DFT results

crystal & system & functional & remark & Hf 4f7/2 relative binding energy (substrate line set to zero) [eV] & initial-state contribution to the Hf 4f7/2 core-level shift relative to the substrate peak [eV] & Hf 4f7/2 final-state shift vs. the substrate line [eV] \\
\hline
bare monoclinic HfO2(001) & surface Hf atom (bonded to 6 O and H; 1.2 Å below the adsorbate-free surface's top heavy atom) beside intact adsorbed Si2H6, coverage 0.95 per nm² & r2SCAN ΔSCF on r2SCAN+rVV10 geometries & its lab check passed, but had no case like this; the surface is metastable, as it has a lower form; at best metastable, as a reacted form is lower; a bond of the surface opens; less sure for a transition metal in a compound & 0.01 & -0.05 & 0.06 \\